Calculated properties

a-HfO2 with a surface OH coverage of 6.7 per nm², HfCl4 adsorbed on a full inhibitor layer of trichloro(propyl)silane (bound by Si(nPr)Cl3 + H* → SiC3H7Cl2* + HCl; 2.5 per nm²), less one molecule per cell,, cell footprint 1.19 nm² / HSE06-D3(BJ)//r²SCAN+rVV10 (remark: not checked against measurements; one patch of a glass that a learned potential made) / energy change on adsorption of the intact molecule (negative if bound) -2.14 eV
a-Ta2O5/O-Ru(EtCp)* with 4.7 OH nm⁻², formed via O-H* + Ru(EtCp)(NC4H4) → O-Ru(EtCp)* + pyrrole, H2 adsorbed, cell footprint 1.27 nm² / r²SCAN+rVV10 (remark: not checked against measurements; one patch of a glass that a learned potential made; the slab has a lower form) / energy change on adsorption of the intact molecule (negative if bound) -0.41 eV
bare Cu(111) surface, tricarbonyl(trimethylenemethane)ruthenium adsorbed on a full inhibitor layer of (dimethylamino)dimethyl(octyl)silane (bound by SiMe2(nOct)(NMe2) → SiC12H28N* + ½ H2; 1.3 per nm²), less one molecule per cell,, cell footprint 1.48 nm² / rev-vdW-DF2//r²SCAN+rVV10 (remark: not checked against measurements) / energy change on adsorption of the intact molecule (negative if bound) -0.63 eV
TiN(111) with a complete layer of O on the next layer's N sites and H on every third O, carrying the product of O-H* + MoF6 → O-MoF5* + HF, H2 adsorbed, cell footprint 0.93 nm² / r²SCAN+rVV10 (remark: not checked against measurements) / energy change on adsorption of the intact molecule (negative if bound) -0.11 eV